Sr3SmRhO6 (R-3c) | r2SCAN meta-GGA (remark: 4f moments left out) | magnetization M: 0.00 μ_B/atom
hexagonal La2Si3O9 (#176) | PBE0 | magnetization M: 0.00 μ_B/atom
orthorhombic MgGa2SnN4 (#31) | r2SCAN+rVV10 | magnetization M: 0.00 μ_B/atom
triclinic Pb15Zr16VO48 (#1) | r2SCAN meta-GGA (remark: the magnetic order is undecided) | magnetization M: 0.04 μ_B/atom